HSE06 gives ZrSn2O6 (space group P-31m) a HSE06 conduction-band complexity factor of 1, a HSE06 conduction-band effective mass in the light-mass direction of 0.39 m0, a me* (HSE06, heaviest direction) of 0.42 m0, a minimum same-k energy spacing from the lowest conduction band to the next near the conduction band minimum in HSE06 of 1.64 eV, an assured electron complexity factor (HSE06) of 1 and an assured DOS mass md* for electrons from HSE06 of 0.39 m0.
HSE06 predicts that InAlO3 (space group P6_3/mmc) has a HSE06 conduction-band complexity factor of 1, a HSE06 conduction-band effective mass in the light-mass direction of 0.30 m0, a me* (HSE06, heaviest direction) of 0.32 m0, a minimum same-k energy spacing from the lowest conduction band to the next near the conduction band minimum in HSE06 of 1.47 eV, an assured electron complexity factor (HSE06) of 1 and an assured DOS mass md* for electrons from HSE06 of 0.30 m0.
HSE06 gives Ba8Ti3Nb4O24 (space group P3m1) a HSE06 conduction-band complexity factor of 1, a HSE06 conduction-band effective mass in the light-mass direction of 0.92 m0, a minimum same-k energy spacing from the lowest conduction band to the next near the conduction band minimum in HSE06 of 0.11 eV, an assured electron complexity factor (HSE06) of 1, an assured DOS mass md* for electrons from HSE06 of 1.38 m0 and a minimum vertical separation between the two lowest conduction bands near the CBM (HSE06, up to 5 eV) of 0.11 eV.
HSE06 predicts that hexagonal InGaO3 has a HSE06 conduction-band complexity factor of 1, a HSE06 conduction-band effective mass in the light-mass direction of 0.24 m0, a me* (HSE06, heaviest direction) of 0.24 m0, a minimum same-k energy spacing from the lowest conduction band to the next near the conduction band minimum in HSE06 of 1.89 eV, an assured electron complexity factor (HSE06) of 1 and an assured DOS mass md* for electrons from HSE06 of 0.24 m0.
HSE06 predicts that InTa7O19 (space group P-6c2) has a HSE06 conduction-band complexity factor of 1.5, a HSE06 conduction-band effective mass in the light-mass direction of 1.23 m0, a me* (HSE06, heaviest direction) of 11.08 m0, a minimum same-k energy spacing from the lowest conduction band to the next near the conduction band minimum in HSE06 of 0.00 eV, an assured electron complexity factor (HSE06) of 1.5 and an assured DOS mass md* for electrons from HSE06 of 2.34 m0.
HSE06 gives Mg2GeSiN4 (space group Pmn2_1) a HSE06 conduction-band complexity factor of 1, a HSE06 conduction-band effective mass in the light-mass direction of 0.24 m0, a me* (HSE06, heaviest direction) of 0.40 m0, a minimum same-k energy spacing from the lowest conduction band to the next near the conduction band minimum in HSE06 of 1.71 eV, an assured electron complexity factor (HSE06) of 1 and an assured DOS mass md* for electrons from HSE06 of 0.32 m0.
HSE06 gives Zn2InPN4 (space group I-4) a HSE06 conduction-band complexity factor of 1, a HSE06 conduction-band effective mass in the light-mass direction of 0.28 m0, a me* (HSE06, heaviest direction) of 0.30 m0, a minimum same-k energy spacing from the lowest conduction band to the next near the conduction band minimum in HSE06 of 1.85 eV, an assured electron complexity factor (HSE06) of 1 and an assured DOS mass md* for electrons from HSE06 of 0.28 m0.
HSE06 predicts that PbSb2O6-type CaSb2O6 (space group P-31m) has a HSE06 conduction-band complexity factor of 1, a HSE06 conduction-band effective mass in the light-mass direction of 0.37 m0, a me* (HSE06, heaviest direction) of 0.55 m0, an assured electron complexity factor (HSE06) of 1, an assured DOS mass md* for electrons from HSE06 of 0.41 m0 and a minimum vertical separation between the two lowest conduction bands near the CBM (HSE06, up to 5 eV) of 3.19 eV.
HSE06 predicts that PbSb2O6-type SrSb2O6 (space group P-31m) has a HSE06 conduction-band complexity factor of 1, a HSE06 conduction-band effective mass in the light-mass direction of 0.37 m0, a me* (HSE06, heaviest direction) of 0.56 m0, an assured electron complexity factor (HSE06) of 1, an assured DOS mass md* for electrons from HSE06 of 0.42 m0 and a minimum vertical separation between the two lowest conduction bands near the CBM (HSE06, up to 5 eV) of 3.06 eV.
HSE06 predicts that B1 BaO has a HSE06 conduction-band complexity factor of 3.6, a HSE06 conduction-band effective mass in the light-mass direction of 0.50 m0, a me* (HSE06, heaviest direction) of 0.50 m0, an assured electron complexity factor (HSE06) of 3.6, an assured DOS mass md* for electrons from HSE06 of 1.16 m0 and a minimum vertical separation between the two lowest conduction bands near the CBM (HSE06, up to 5 eV) of 4.12 eV.
HSE06 gives cubic pyrochlore Sc2Ge2O7 a HSE06 conduction-band complexity factor of 5.2, a HSE06 conduction-band effective mass in the light-mass direction of 1.97 m0, a me* (HSE06, heaviest direction) of 1.97 m0, a minimum same-k energy spacing from the lowest conduction band to the next near the conduction band minimum in HSE06 of 0.00 eV, an assured electron complexity factor (HSE06) of 5.2 and an assured DOS mass md* for electrons from HSE06 of 5.91 m0.
HSE06 gives cubic PbZrO3 a HSE06 conduction-band complexity factor of 3.1, a HSE06 conduction-band effective mass in the light-mass direction of 0.32 m0, a me* (HSE06, heaviest direction) of 0.32 m0, a minimum same-k energy spacing from the lowest conduction band to the next near the conduction band minimum in HSE06 of 1.93 eV, an assured electron complexity factor (HSE06) of 3.1 and an assured DOS mass md* for electrons from HSE06 of 0.68 m0.